Simulation summary

[r²SCAN+rVV10 on rescaled r²SCAN geometries] TaN [P-6m2], Br trapped at a vacancy of Ta, Br next to 6 N and 7 Ta (remark: not checked against measurements; the small cell strains the interstitial, raising its energy): binding energy of interstitial Br to the vacancy (positive if they attract, without zero-point energy) = 7.54 eV, binding energy of interstitial Br to the vacancy (positive if they attract, with zero-point energy from r2SCAN) = 7.56 eV